## Al(OH)3 (#14)
r2SCAN+rVV10 results
layer thickness between outermost nuclei: 3.95 Å
layer spacing in the crystal: 4.62 Å
shortest contact between layers: 1.88 Å